crystal  system  functional  remark  result
missing O atom with H added, near the boundary of amorphous Al2O3 on amorphous InGaZn4O7  in the amorphous Al2O3, 0.1 Å away from interface 1  TASK  one site in one model; one charge is only metastable; the glass itself may hold the carrier; the passivant doesn't stay bonded at the defect; a nearby site is lower; a lower state of another sort isn't counted; includes a wider rearrangement of the stack; its depth differs with its charge; the same calculation in HSE06 missed its lab check  Fermi level above the amorphous InGaZn4O7 VBM at which charge states +3 and +2 have equal formation energy 3.10 eV
missing O atom with N added, near the boundary of amorphous HfO2 on amorphous InGaZn4O7  in the amorphous InGaZn4O7, 0.6 Å away from interface 1  DFT (r2SCAN)  one site in one model; a metastable level in HSE06; the glass itself may hold the carrier; the same calculation in HSE06 missed its lab check  Fermi level above the amorphous InGaZn4O7 VBM at which charge states +1 and 0 have equal formation energy 0.71 eV; Fermi level above the amorphous InGaZn4O7 VBM at which charge states 0 and -1 have equal formation energy 0.90 eV